Computed values

Compound; Symmetry; System; Functional; Remark; Result
K2NiF4-type Ba2ZrO4; -; +4.5% shear strain between [001] and [100]; HSE06 hybrid DFT; doubtful; harmonic mean of the directional hole effective masses 1.513 m_0
Sr3SnHf2O9 (strontium tin hafnium oxide); P4/mmm; at 1.5 GPa; TPSS; -; harmonic mean of the directional hole effective masses 1.288 m_0
CsBiSSe; R3m; +1.6% biaxial strain in the (0001) plane, other dimensions held; DFT (PBEsol); -; "harmonic mean of the directional hole effective masses 0.778 m_0; strain energy per atom 4.033 meV/atom; average in-plane stress (tensile positive) 1.250 GPa"
lead scandium tantalum oxide; P4/mmm; -; DFT (PBEsol); doubtful; harmonic mean of the directional hole effective masses 0.487 m_0
Y2SO6; I-42m; -; AM05; -; harmonic mean of the directional hole effective masses 2.411 m_0
C8H12; C2/c; at 6 GPa; GLLB-SC; -; harmonic mean of the directional hole effective masses 4.994 m_0
carbon dioxide; P4_2/mnm; -; GLLB-SC; doubtful; harmonic mean of the directional hole effective masses 3.074 m_0
C14H14Cl2ZnN2O; P-1; -; r2SCAN+D3(BJ); doubtful; harmonic mean of the directional hole effective masses 2.037 m_0
MgAl2O4; R3m; -3.6% uniaxial strain along [11-20], other dimensions held; r2SCAN meta-GGA; doubtful; harmonic mean of the directional hole effective masses 1.812 m_0
TlIF6; R-3m; on the lattice of CsIF6; DFT-LDA; -; harmonic mean of the directional hole effective masses 3.755 m_0
Cd4Te3Se; P-43m; +1.6% biaxial strain in the (001) plane; r2SCAN meta-GGA; -; "harmonic mean of the directional hole effective masses 0.205 m_0; strain energy per atom 1.873 meV/atom; average in-plane stress (tensile positive) 0.615 GPa"
LuTaSe4; P2/c; +3.6% shear strain between [001] and [010]; r2SCAN meta-GGA; -; "harmonic mean of the directional hole effective masses 0.355 m_0; strain energy per atom 2.471 meV/atom; stress in shear 0.897 GPa"
Ca2SnSiP4; I-4; on the lattice of Cd2SnSiP4; r2SCAN meta-GGA; doubtful; harmonic mean of the directional hole effective masses 1.578 m_0
Cs4Pb4I3Cl9; Pm; +3% biaxial strain in the (100) plane, other dimensions held; DFT (PBEsol); -; "harmonic mean of the directional hole effective masses 1.847 m_0; strain energy per atom 5.480 meV/atom; average in-plane stress (tensile positive) 0.825 GPa"
Mg4ZnS4Se; P1; -; r2SCAN meta-GGA; -; harmonic mean of the directional hole effective masses 0.665 m_0
hafnium(IV) chloride; P2/c; +2% biaxial strain in the (001) plane, other dimensions held; rev-vdW-DF2; doubtful; harmonic mean of the directional hole effective masses 1.828 m_0
C8H8OS2; P-1; +1% biaxial strain in the (001) plane; rVV10; doubtful; harmonic mean of the directional hole effective masses 4.653 m_0
carbon diselenide; Pa-3; at 1.5 GPa; vdW-DF2; -; harmonic mean of the directional hole effective masses 1.055 m_0
α-zinc pyrovanadate; C2/c; at 3 GPa; r2SCAN meta-GGA; -; harmonic mean of the directional hole effective masses 1.924 m_0
carbon bisulfide; Cmce; at 3 GPa; r2SCAN meta-GGA; -; harmonic mean of the directional hole effective masses 0.769 m_0
KSbF4; C2; -; HSE06 hybrid DFT; doubtful; harmonic mean of the directional hole effective masses 3.917 m_0
C7H9N; Fdd2; -; r2SCAN+D4; doubtful; harmonic mean of the directional hole effective masses 3.630 m_0
K4Na2SbBi; P-6m2; -; r2SCAN meta-GGA; -; "harmonic mean of the directional hole effective masses 0.510 m_0; arithmetic mean of the Voigt and Reuss shear moduli 10.18 GPa; Young's modulus E in the Hill approximation 24.93 GPa; elastic tensor component C11 32.68 GPa; elastic tensor component C12 8.92 GPa"
Mg3La2O6; R3m; -; AM05; -; harmonic mean of the directional hole effective masses 2.622 m_0
SnPb5SeTe5; Cm; -; TPSS; doubtful; harmonic mean of the directional hole effective masses 0.198 m_0
ilmenite-type ZnSiO3; R-3; +3.6% uniaxial strain along [0001], other dimensions held; HSE06 hybrid DFT; doubtful; harmonic mean of the directional hole effective masses 1.773 m_0
Ti3Si2GeN8; Cm; at 10 GPa; SCAN+rVV10; doubtful; harmonic mean of the directional hole effective masses 0.786 m_0
NaCuSe (sodium copper selenide); P6_3/mmc; -; WC; doubtful: the gap is so narrow that the bands may be inverted; harmonic mean of the directional hole effective masses 0.111 m_0
dibarium silicate; P2_1/m; -; DFT (PBEsol); doubtful; harmonic mean of the directional hole effective masses 5.023 m_0
Se2S; P21; at 8 GPa; MN15-L; doubtful; harmonic mean of the directional hole effective masses 0.359 m_0
Li8SnGeO8; Amm2; -; WC; -; harmonic mean of the directional hole effective masses 1.562 m_0
ZrW2Se8; P-3m1; -; r2SCAN+rVV10; -; harmonic mean of the directional hole effective masses 0.559 m_0